First-principles data

* dissociation of adsorbed N2O into adsorbed NO and N on Ru(0001) with 1.3 preadsorbed ethylbenzene molecules per nm², 1.59 nm² cell, PhEt: ethylbenzene: RPBE//rev-vdW-DF2 (remark: the clean surface's value is doubtful; the clean surface's cell may differ in width) ΔΔE_TS (covered − clean, each vs. gas phase) 0.08 eV
* the reaction MoCp(CO)2(NO)* → Mo(CO)2(NO)* + (Cp)* on Mo(110) precovered with 1.7 (Cp) per nm², 1.75 nm² cell: r2SCAN+rVV10//rev-vdW-DF2 (remark: the same calculation in rev-vdW-DF2 missed its lab check on clean surfaces' barriers; the barrier may be too high, as the path starts above the reactants' lowest state; the clean surface's value is doubtful) ΔΔE_TS (covered − clean, each vs. gas phase) -0.05 eV